{"compound": "Cu2GeTeS2", "space_group": "Imm2", "method": "r²SCAN, of the electrons alone, at long wavelengths", "optical birefringence": 0.036, "RI": 3.452}
{"compound": "NaZnP (sodium zinc phosphide)", "space_group": "P4/nmm, #129", "method": "PBEsol, with the gap widened to HSE06's", "high-frequency dielectric constant with the band gap corrected to the HSE06 value": 7.8, "static dielectric constant with the band gap corrected to the HSE06 value": 16.1}
{"compound": "RaZrO₃ (radium zirconium oxide)", "space_group": "Pm3̄m, #221", "method": "r²SCAN with the gap of HSE06, with independent particles", "maximum principal index of refraction at λ = 450 nm": 2.13}
{"compound": "Sc₂HfN₃ (scandium hafnium nitride)", "space_group": "P3̄m1, #164", "method": "r2SCAN meta-GGA", "formation energy per atom [eV atom⁻¹]": -2.16}